First-principles data

- methyl-functionalized amorphous SiO2 (model of SiOCH) with 2.8 Si-CH3/nm² and 1.4 OH/nm², bis(ethylcyclopentadienyl)ruthenium adsorbed on a full inhibitor layer of HCOOH (bound by HCOOH + OH* → CHO2* + H2O; 1.4 per nm²), 1.45 nm² supercell: optB88-vdW//r²SCAN+rVV10 (remark: not checked against measurements; one patch of a glass that a learned potential made; the slab may have a lower form) energy change on adsorption of the intact molecule (negative if bound) -0.91 eV